Compound, Case, Method, Remark, Result
Si/Ce co-doped tetragonal Hf0.5Zr0.5O2 (P42/nmc) with 3.12% Si and 3.12% Ce on the cation sites, "zero external stress, random alloy modelled by one Hf15Zr15SiCeO64 SQS", r²SCAN+rVV10, "the tetragonal cell is distorted, and is tetragonal only on average", density 8.092 g/cm³; effective polar phonon frequency 225 cm-1
"In-Ga-Zn oxide (amorphous, 10:1:1 metal atomic ratio)", "O atom (bonded to 3 In and 1 Zn at 1.94 to 2.38 Å), pristine, quenched model 5", r²SCAN with semicore states, such values missed their lab check; a learned potential made the glass, quadrupole coupling C_Q of ¹⁷O -1.83 MHz
Co substituting for Si at the (011) twin boundary in MnP-type NiSi, 3.01 solute atoms per nm², DFT-LDA, the solute's site lies off the boundary plane, magnetic moment of the Co solute 1.52 μB
perovskite-phase SrTiO3 with Ba occupying 1 of the Sr sites and Zr occupying 1 of the Ti sites in 8 formula units, "one quasi-random cell, stress-free, space group R3, pseudocubic axes a ≤ b ≤ c", r²SCAN+rVV10, not checked against measurements; omits the quantum motion that keeps real SrTiO3 non-polar; includes local shifts around the defects, mean polar displacement of Ti along a 0.073 Å; mean polar displacement of Ti along b 0.073 Å; mean polar displacement of Ti along c 0.073 Å
a-InGaO (In:Ga = 3:1), "O atom (bonded to 2 In and 1 Ga; 3.05 Å from the defect) at interstitial H (charge -1; as H on metal; nearest metals In at 1.7 Å, In at 2.0 Å, In at 3.0 Å, In at 3.3 Å and In at 3.4 Å)", r²SCAN, "not checked against measurements; a learned potential made the glass; usually not the lowest form at this charge; without the cell's charged background, about 0.2 eV higher per unit of positive charge; with the core hole its sign may differ", initial-state O 1s binding-energy shift (relative to its element's mean in the defect-free film) -0.06 eV; initial-state O 1s binding-energy shift (relative to the same atom without the defect) -0.06 eV
nitrogen substituting for oxygen near the interface of amorphous HfO2 on amorphous InGaZn4O7, "5.5 Å into the amorphous HfO2 from interface 2, at a site bonded to 4 Hf, Fermi level at the VBM of amorphous InGaZn4O7, against N2 molecules and O2 molecules", HISS, one site in one model; includes a wider rearrangement of the stack; not converged with the cell's size; not checked against measurements, formation energy (charge +5) -9.09 eV; formation energy (charge +4) -6.39 eV; formation energy (charge +3) -3.30 eV; formation energy (charge +2) -0.40 eV; formation energy (charge +1) 2.62 eV
bare InN(0001)-2×2 surface with In adatoms, "neutral Sb atom on N's site, 1.30 nm² surface cell", r²SCAN+rVV10, includes a rearrangement of the surface; its electronic state is in doubt, mean length of the Sb atom's bonds to the host (in the second atomic layer) 2.77 Å
hexagonal GeO2, "complex formed by N on the O site and P on the Ge site, charge 0, atom: Ge with 1 N at 1.76 Å and 3 O at 1.77 to 1.78 Å, 1.8 Å from the defect", r²SCAN ΔSCF, such values missed their lab check, core-level Ge 2p binding-energy shift (relative to the perfect crystal) -0.62 eV; initial-state part of the Ge 2p shift (relative to the perfect crystal) -0.50 eV; final-state (screening) part of the Ge 2p shift (relative to the perfect crystal) -0.12 eV